First-principles data

Formula; System; Theory; Remark; Result
gaseous TeO2(OH)2⁻; doublet, anion of: dihydroxodioxotellurium; ωB97X-D3(BJ); -; "zero-point energy 0.865 eV; lowest harmonic wavenumber 80 cm-1; highest harmonic wavenumber 3842 cm-1"
gaseous ZrFCl⁻; doublet, anion of: chlorofluorozirconium; ωB97X-D3(BJ); a ground state's spin is unsure; zero-point energy 0.055 eV
gaseous RhI(CO)3; name: tricarbonyliodorhodium; ωB97X-D3(BJ); -; "zero-point energy 0.700 eV; lowest harmonic wavenumber 45 cm-1; highest harmonic wavenumber 2265 cm-1"
gaseous SbCl⁻; doublet, anion of: antimony monochloride; ωB97X-D3(BJ); -; "zero-point energy 0.018 eV; harmonic wavenumber 296 cm-1"
gaseous SiH2FBr⁺; doublet, cation of: bromofluorosilane; ωB97X-D3(BJ); -; "zero-point energy 0.549 eV; lowest harmonic wavenumber 175 cm-1; highest harmonic wavenumber 2347 cm-1"
gaseous Ru(PhEt)(chd); name: (1,3-cyclohexadiene)(ethylbenzene)ruthenium; ωB97X-D3(BJ); -; zero-point energy 7.799 eV
gaseous CI⁺; singlet, cation of: iodomethylidyne radical; ωB97X-D3(BJ); -; "zero-point energy 0.055 eV; harmonic wavenumber 892 cm-1"
gaseous SnCl4(NMe3)⁺; doublet, in loosely held pieces, cation of: tetrachloro(trimethylamine)tin; ωB97X-D3(BJ); -; zero-point energy 3.419 eV
gaseous SiMe2Cl2⁺; doublet, cation of: dichlorodimethylsilane; ωB97X-D3(BJ); -; zero-point energy 2.056 eV
gaseous SnH3(NiPr2)⁺; doublet, cation of: (diisopropylamido)trihydridotin; ωB97X-D3(BJ); -; zero-point energy 5.905 eV
gaseous GeF4(NH3)⁻; doublet, in loosely held pieces, anion of: amminetetrafluorogermanium; ωB97X-D3(BJ); -; zero-point energy 1.203 eV
gaseous Zr(allyl)Cl3; name: (allyl)trichlorozirconium; ωB97X-D3(BJ); -; zero-point energy 2.017 eV